DFT results

## non-crystalline In–Ga–Zn oxide with [In]:[Ga]:[Zn] = 4:1:1, O atom (bonded to 3 In; 2.87 Å from the defect) at an O vacancy (charge +2; the missing O was bonded to 3 In and 1 Zn; nearest metals In at 2.3 Å, In at 2.4 Å, In at 2.4 Å, Zn at 2.7 Å and Ga at 3.6 Å)
r2SCAN results
remark: such values missed their lab check; a learned potential made the glass; includes a lasting rearrangement of the glass
¹⁷O quadrupole coupling constant (C_Q): 4.01 MHz
quadrupolar asymmetry parameter η_Q: 0.70